First-principles data

trigonal Sn1 Te3 Zn2 (space group P3m1, trigonal), P = 2 GPa; r2SCAN+D3(BJ); calculated lowest direct bandgap 1.201 eV
rhombohedral Al1 Fe1 O3 (space group R32, rhombohedral), P = 4 GPa; HSE03; calculated lowest direct bandgap 3.642 eV; max. atomic spin moment ms 3.911 Bohr magnetons
Sn3PbS4 (space group Pm-3m), on the lattice of Sn3PbSe4; rev-vdW-DF2 (remark: doubtful: the gap is so narrow that the bands may be crossed or inverted); calculated lowest direct bandgap 0.033 eV
orthorhombic Ca1 O6 Sr1 Ti2 (space group Cmcm, orthorhombic); HSEsol; calculated lowest direct bandgap 3.477 eV